{"formula": "gaseous Ir(OMe)", "case": "name: methoxoiridium", "xc": "ωB97M-V//ωB97X-D3(BJ)", "remark": "a ground state's spin is unsure", "anion relaxation energy (E_relaxed − E_neutral geometry) [eV]": -0.07}
{"formula": "free-standing TiO₂ in the rutile structure (P42/mnm, (101) slab, thickness = 10 cation layers)", "case": "bare", "xc": "one-shot HSE06 on r2SCAN+rVV10 orbitals and geometries", "remark": "not checked against measurements; one-shot gaps come out too wide in this compound; the k-mesh can miss a band edge", "mean electron affinity χ of the two faces, referenced to the bulk conduction band minimum [eV]": 3.79}
{"formula": "one Cu atom on a free-standing trigonal-prismatic (1H) MoS₂ monolayer with two adjacent S top-bottom pairs missing", "xc": "r2SCAN+rVV10", "remark": "not checked against measurements; leaving the opening costs more", "E_b for penetration through the sheet, from the landing site [eV]": 1.51}
{"formula": "gaseous In(MeCp)⁻", "case": "doublet, anion of: (methylcyclopentadienyl)indium", "xc": "ωB97X-D3(BJ)", "remark": "more diffuse functions might bind the anion more; the ion is at best metastable", "shortest center-to-ligand In-C distance [angstrom]": 2.840, "longest center-to-ligand In–C distance [angstrom]": 3.031}